| compound | case | method | remark | result |
|---|---|---|---|---|
| oxygen vacancy near the SiO$_{2}$/Si(111) interface | at a depth of 3.8 Å in amorphous SiO$_{2}$ from interface 2, 2-fold coordinated by Si | HSE | one site in one model | net spin magnetic moment in charge state +2 0.00 Bohr magnetons; nearest Si–Si spacing across the vacancy for q = +2 5.41 Å |
| In-substitutional Cu in freestanding ML InSe | - | HSE | such sites, shapes and spins missed their lab check | N_↑ − N_↓ (q = -2) 0.0 Bohr magnetons; d$_{NN}$(Cu–Se), q = -2 2.49 Å; Bader charge of Cu for the defect in charge state -2 0.23 e |
| silicon dangling bond back-bonded to three silicon atoms near the interface of HfO$_{2}$ with Si(001) | interface 2 (lower Si(001) face in contact with HfO$_{2}$), 0.7 Å into the Si | HSE | one site in one model | net spin magnetic moment in charge state 0 1 Bohr magnetons; d(Si–Si), shortest bond of the Si atom, q = 0 2.328 Å; IAO charge of the Si atom, charge state 0 -0.13 e; largest Hirshfeld atomic magnetic moment, on Si, in charge state 0 0.48 Bohr magnetons |
| O interstitial defect near the interface between SiO$_{2}$ and the underlying Si$_{3}$N$_{4}$ | 3.2 Å inside a-Si$_{3}$N$_{4}$ from interface 1, Si coordination number 2 (q = 0) and 2 (q = -2) | HSE | one site in one model | net spin magnetic moment in charge state -1 1 Bohr magnetons; length of the shortest bond formed by the O atom, with Si, charge state -1 1.619 Å; IAO charge of the O atom, charge state -1 -0.88 e; largest Hirshfeld atomic magnetic moment, on N, in charge state -1 0.72 Bohr magnetons |
| hydrogen interstitial close to the amorphous Al$_{2}$O$_{3}$/amorphous InGaZnO$_{4}$ interface | 1.7 Å inside a-InGaZnO$_{4}$ from interface 1, coordinated by 1 O (q = +1) or by 1 Ga and 1 In (q = -1) | HSE | one site in one model; its depth differs with its charge | net spin magnetic moment in charge state -1 0.00 Bohr magnetons; length of the shortest bond formed by the H atom, with In, charge state -1 1.711 Å; IAO charge of the H atom, charge state -1 -0.18 e |
| O vacancy with added F near the amorphous HfO$_{2}$/amorphous InGaZnO$_{4}$ interface | a-InGaZnO$_{4}$ side of interface 1, d = 6.3 Å | HSE | one site in one model | net spin magnetic moment in charge state +1 0.00 Bohr magnetons; length of the shortest bond formed by the F atom, with Ga, charge state +1 1.864 Å; IAO charge of the F atom, charge state +1 -0.50 e |
| hydrogen interstitial close to the amorphous Al$_{2}$O$_{3}$/amorphous In$_{3}$GaZn$_{2}$O$_{8}$ interface | 3.3 Å inside a-In$_{3}$GaZn$_{2}$O$_{8}$ from interface 2, coordinated by 1 O (q = +1) or by 1 In and 1 Zn (q = -1) | HSE | one site in one model | net spin magnetic moment in charge state +1 0.00 Bohr magnetons; length of the shortest bond formed by the H atom, with O, charge state +1 0.962 Å; IAO charge of the H atom, charge state +1 0.37 e |
| an adatom of N on free-standing monolayer 2H-MoTe2 | - | HSE | the same atoms are lower as another defect; such sites, shapes and spins missed their lab check | N_↑ − N_↓ (q = -1) 0.0 Bohr magnetons; d$_{NN}$(N–Te), q = -1 1.99 Å; N atom height h relative to the outer atomic plane of the sheet at charge -1 0.13 Å; Bader charge of N for the defect in charge state -1 -1.29 e |
| hydrogen interstitial close to the amorphous Al$_{2}$O$_{3}$/amorphous InGa$_{3}$Zn$_{2}$O$_{8}$ interface | 4.1 Å inside a-Al$_{2}$O$_{3}$ from interface 2, coordinated by 1 O (q = +1) or 2 Al (q = -1) | HSE | one site in one model | net spin magnetic moment in charge state +1 0.00 Bohr magnetons; length of the shortest bond formed by the H atom, with O, charge state +1 0.967 Å; IAO charge of the H atom, charge state +1 0.43 e |
| unsupported single-layer h-BN containing one B monovacancy (V_B) with a single Se atom on it | at the penetration transition state | rev-vdW-DF2 on r²SCAN+rVV10 geometries | - | total spin moment M$_{s}$ 1 Bohr magnetons |
| interstitial H near the interface of amorphous HfO2 on amorphous Al2O3 | 1.4 Å into the amorphous Al2O3 from interface 2, bonded to 1 O at charge +1, bonded to 2 Hf at charge -1 | HSE | one site in one model | net spin magnetic moment in charge state +1 0.00 Bohr magnetons; length of the shortest bond formed by the H atom, with O, charge state +1 0.965 Å; IAO charge of the H atom, charge state +1 0.40 e |
| O vacancy with added N near the amorphous HfO$_{2}$/amorphous InGa$_{3}$Zn$_{2}$O$_{8}$ interface | a-InGa$_{3}$Zn$_{2}$O$_{8}$ side of interface 1, d = 0.7 Å | HSE | one site in one model | net spin magnetic moment in charge state 0 1 Bohr magnetons; length of the shortest bond formed by the N atom, with Ga, charge state 0 1.884 Å; IAO charge of the N atom, charge state 0 -0.87 e; largest Hirshfeld atomic magnetic moment, on N, in charge state 0 0.80 Bohr magnetons |
| interstitial N inside the layer in free-standing monolayer 2H-WS2 | - | HSE | the same atoms are lower as another defect; such sites, shapes and spins missed their lab check | N_↑ − N_↓ (q = -1) 0.0 Bohr magnetons; d$_{NN}$(N–S), q = -1 1.65 Å; Bader charge of N for the defect in charge state -1 -1.43 e |
| C vacancy near the interface of SiO2 on 4H-SiC(11-20) | on the 4H-SiC side, 6.8 Å from interface 2, site with 4 Si nearest neighbors | HSE | one site in one model | net spin magnetic moment in charge state +1 1 Bohr magnetons; nearest Si–Si spacing across the vacancy for q = +1 3.01 Å; largest Hirshfeld atomic magnetic moment, on Si, in charge state +1 0.15 Bohr magnetons |
| Ge on Se's site in free-standing monolayer 2H-WSe2 | - | HSE | such sites, shapes and spins missed their lab check | N_↑ − N_↓ (q = +1) 1 Bohr magnetons; d$_{NN}$(Ge–W), q = +1 2.82 Å; Bader charge of Ge for the defect in charge state +1 0.23 e; N_↑ − N_↓ (q = 0) 0.0 Bohr magnetons; d$_{NN}$(Ge–W), q = 0 2.45 Å; Bader charge of Ge for the defect in charge state 0 0.06 e |
| one H atom on unsupported pristine single-layer graphene | at its landing site | HSE06-D3(BJ) on r²SCAN+rVV10 geometries | - | total spin moment M$_{s}$ 1 Bohr magnetons |
| one He atom on free-standing graphene with a divacancy whose 4 rim atoms are replaced by N | noncovalently adsorbed | r²SCAN+rVV10 | - | total spin moment M$_{s}$ 0.00 Bohr magnetons |
| Mo vacancy near the interface of h-BN on monolayer MoS2 | depth 3.1 Å in the MoS$_{2}$ monolayer from interface 2, 6 S neighbours | HSE06+D3(BJ) | one site in one model; the carrier is trapped on other atoms nearby | net spin magnetic moment in charge state +1 1 Bohr magnetons; nearest S–S spacing across the vacancy for q = +1 2.07 Å; largest Hirshfeld atomic magnetic moment, on Mo, in charge state +1 0.46 Bohr magnetons |
| O vacancy with added Cl near the amorphous SiO$_{2}$/amorphous InGaZnO$_{4}$ interface | a-InGaZnO$_{4}$ side of interface 1, d = 0.8 Å | HSE | one site in one model | net spin magnetic moment in charge state +2 1 Bohr magnetons; length of the shortest bond formed by the Cl atom, with Si, charge state +2 2.14 Å; IAO charge of the Cl atom, charge state +2 -0.18 e; largest Hirshfeld atomic magnetic moment, on O, in charge state +2 0.63 Bohr magnetons |
| H_i in the interfacial region of Si$_{3}$N$_{4}$ on Si(001) | 0.3 Å into the Si from interface 2, bonded to 1 N at charge +1, bonded to 1 N at charge -1 | HSE | one site in one model; the H stays a proton, with its electrons on the stack's own atoms | net spin magnetic moment in charge state -1 0.00 Bohr magnetons; length of the shortest bond formed by the H atom, with N, charge state -1 1.008 Å; IAO charge of the H atom, charge state -1 0.27 e |
| N dangling bond (backed by three Ga) with O in place of the N near the interface of SiO2 on the polar faces of GaN | 1.1 Å deep in GaN, interface 2, N-face (000$\bar{1}$) GaN/SiO$_{2}$ | HSE | one site in one model | net spin magnetic moment in charge state 0 0.00 Bohr magnetons; length of the shortest bond formed by the O atom, with Ga, charge state 0 1.884 Å; IAO charge of the O atom, charge state 0 -0.73 e |
| H_i near the interface of Al$_{0.25}$Ga$_{0.75}$N grown pseudomorphically on GaN(0001) | 5.0 Å into the Al0.25Ga0.75N from interface 1, the Ga face, (0001), of GaN against Al0.25Ga0.75N, bonded to 1 Ga + 1 N at charge +1, bonded to 1 Al + 2 Ga at charge -1 | HSE | one site in one model | net spin magnetic moment in charge state +1 0.00 Bohr magnetons; length of the shortest bond formed by the H atom, with N, charge state +1 1.005 Å; IAO charge of the H atom, charge state +1 0.24 e |
| single O$_{2}$ molecule on a pristine freestanding hexagonal SiO$_{2}$ bilayer | at the penetration transition state | HSE06-D3(BJ) on r²SCAN+rVV10 geometries | - | total spin moment M$_{s}$ 2 Bohr magnetons; computed gap between the highest occupied and lowest unoccupied states at Γ for a sheet supercell of 84 atoms 4.78 eV |
| vacancy V_S in free-standing ML 2H-MoS$_{2}$ (4% tensile biaxial strain) | - | HSE | may be a broken-symmetry spin state; such sites, shapes and spins missed their lab check | N_↑ − N_↓ (q = +1) 1 Bohr magnetons |
| single Sb adatom on a freestanding 1T-SnS$_{2}$ monolayer | - | HSE | such sites, shapes and spins missed their lab check | N_↑ − N_↓ (q = +2) 1 Bohr magnetons; d$_{NN}$(Sb–S), q = +2 2.45 Å; Sb atom height h relative to the outer atomic plane of the sheet at charge +2 1.83 Å; Bader charge of Sb for the defect in charge state +2 1.05 e; N_↑ − N_↓ (q = +1) 0.0 Bohr magnetons; d$_{NN}$(Sb–S), q = +1 2.63 Å |
| one Ne atom on free-standing monolayer 1H-WSe2 with two Se vacancies, one in each face and as close as they can be | in its physisorption well | r²SCAN+rVV10 | - | total spin moment M$_{s}$ 0.00 Bohr magnetons |
| an O vacancy near the interface of amorphous Al2O3 on amorphous InGaZn4O7 | 3.0 Å into the amorphous Al2O3 from interface 1, at a site bonded to 3 Al | HSE | one site in one model; the defect moves or rebonds away from this site | net spin magnetic moment in charge state +2 0.00 Bohr magnetons; nearest Al–Al spacing across the vacancy for q = +2 3.41 Å |
| C on S's site in free-standing monolayer 1T-HfS2 | - | HSE | the same atoms are lower as another defect; such sites, shapes and spins missed their lab check | N_↑ − N_↓ (q = 0) 0.0 Bohr magnetons; d$_{NN}$(C–S), q = 0 1.90 Å; Bader charge of C for the defect in charge state 0 -1.40 e; N_↑ − N_↓ (q = -1) 1 Bohr magnetons; d$_{NN}$(C–Hf), q = -1 2.15 Å; Bader charge of C for the defect in charge state -1 -1.49 e |
| single Sb atom on free-standing ML 1T-SnS$_{2}$ with a top-bottom S vacancy pair at the shortest possible separation | at its adsorption site | r²SCAN+rVV10 | the spin state depends on the k-mesh | total magnetization 1 Bohr magnetons |
| an O vacancy near the interface of amorphous HfO2 on amorphous SiO2 | 5.5 Å into the amorphous HfO2 from interface 1, at a site bonded to 3 Hf | HSE | one site in one model | net spin magnetic moment in charge state +1 1 Bohr magnetons; nearest Hf–Hf spacing across the vacancy for q = +1 3.07 Å; largest Hirshfeld atomic magnetic moment, on Hf, in charge state +1 0.37 Bohr magnetons |
| Ga dangling bond with two As and one O back-bond near the Al$_{2}$O$_{3}$/cation-terminated In$_{0.5}$Ga$_{0.5}$As(001) interface | 0.4 Å into the In$_{0.5}$Ga$_{0.5}$As from interface 1, its upper cation-terminated (001) face against Al$_{2}$O$_{3}$ | HSE | one site in one model | net spin magnetic moment in charge state 0 1 Bohr magnetons; length of the shortest bond formed by the Ga atom, with O, charge state 0 1.915 Å; IAO charge of the Ga atom, charge state 0 0.38 e; largest Hirshfeld atomic magnetic moment, on Ga, in charge state 0 0.42 Bohr magnetons |
| V_O defect in the interface region of a-HfO$_{2}$ on a-In$_{2}$O$_{3}$ | site in the amorphous HfO$_{2}$ film, 0.7 Å off interface 2, bonds to 2 hafnium and 2 indium | HSE | one site in one model | net spin magnetic moment in charge state +2 0.00 Bohr magnetons; shortest Hf-In distance across the vacancy in charge state +2 3.55 Å |